Simulation summary

## AlBiO4 (Cmmm)
HISS results
calculated gap between filled and empty levels: 2.373 eV

## La2PbI2 (R-3m), 2D slab, 1 layer
HSE06+D3 results
mean distance to the nearest neighbour: 3.266 Å
height between the outermost atoms: 7.509 Å
lattice constant a: 4.647 Å

## Zr4InSiC2 (P-6m2), neutral C interstitial, 32-atom cell, from the pure elements
optPBE-vdW results
remark: doubtful: it includes the strain energy of another functional's geometry
defect formation energy: 0.53 eV

## Zn6S3SeTe2 (Cm), neutral sulfur vacancy (site 1 of 3), 24-atom cell
HSE06 results
calculated widest gap near the Fermi level: 1.958 eV
calculated gap between filled and empty levels: 1.958 eV

## MgLaSc2Pd4 (R-3m)
HSE03 results
density of states within about 0.2 eV of the Fermi level: 0.605 states/eV per atom

## Ga6P4AsSb (Pm)
r²SCAN+D3(BJ) results
calculated widest gap near the Fermi level: 0.715 eV
calculated gap between filled and empty levels: 0.715 eV

## (11-20) Co3Ag surface (P-6m2), 5.2 Å film
MACE-MPA-0 (machine-learned potential) results
surface energy: 1.60 J/m²

## InAl8 (I4/mmm), neutral In-on-Al antisite (next to 10 Al and 2 In), 27-atom cell
HSEsol+SOC results
remark: doubtful
density of states within about 0.4 eV of the Fermi level: 0.394 states/eV per atom

## (010) Y7Pd2Se2 surface (Imm2), 15.2 Å film
r2SCAN results
density of states within about 0.2 eV of the Fermi level: 0.989 states/eV per atom

## (101) Nb4VGa3 surface (I4/mcm), 6.7 Å film
r2SCAN results
mean distance to the nearest neighbour: 2.594 Å
distance between the film's outermost nuclei: 5.601 Å
shortest distance between two atoms: 2.291 Å

## Mg3CuO4 (Pm-3m)
WC results
density of states within about 0.4 eV of the Fermi level: 0.168 states/eV per atom

## TaPd2 (I4/mmm)
optPBE-vdW results
energy of formation: -0.43 eV per atom

## (110) HfNH surface (F-43m), 10.4 Å film
sX-LDA results
calculated band gap: 2.33 eV

## 2H-CrS2 (P63/mmc), neutral chromium vacancy, 24-atom cell, Cr-rich
rVV10 results
remark: doubtful
defect formation energy: 4.62 eV

## (001) Ta5WMo6 surface (Immm), 13.5 Å film
r2SCAN results
density of states within about 0.2 eV of the Fermi level: 0.758 states/eV per atom

## GeSi13 (R3), neutral silicon self-interstitial, 28-atom cell, Si-rich
r2SCAN results
defect formation energy: 4.14 eV

## WReSSe3 (Pmn21), 2D slab, 2 layers
r²SCAN+D3(BJ) results
mean distance to the nearest neighbour: 2.459 Å
height between the outermost atoms: 9.875 Å
mean spacing of the layers: 6.499 Å

## (010) Sc6Au5Ga surface (Cmmm), 7.1 Å film
vdW-DF3-opt1 results
work function: 3.91 eV

## (11-20) Pb2SnSeTe2 surface (P3m1), 4.4 Å film
PBEsol results
ionization potential: 4.69 eV

## Sn7Ge4Si (P3m1), neutral Ge vacancy (site 2 of 4), 36-atom cell
r2SCAN results
mean outward shift of the defect site's first shell of neighbours: -0.365 Å
largest shift of a host atom: 0.545 Å

## MoWNi4Si6 (Pm)
r2SCAN results
volume: 12.8 Å³ per atom

## NbPtCu4 (F-43m), neutral platinum vacancy, 24-atom cell
rev-vdW-DF2 results
remark: doubtful: the average over energy may be far from the value at the Fermi level itself, and can even change the other way
density of states within about 0.4 eV of the Fermi level: 0.544 states/eV per atom

## zinc-blende HgSe (F-43m), Sn substituting for Hg, 1 in 16
PBEsol results
substitution energy: 0.28 eV

## Mo2Ru3Co2 (P3m1), tungsten on the molybdenum site (site 2 of 4), 25% W
PBEsol results
density of states within about 0.4 eV of the Fermi level: 1.053 states/eV per atom
spin polarisation near the Fermi level: -7.14 %
largest spin moment on one atom: 1.564 μB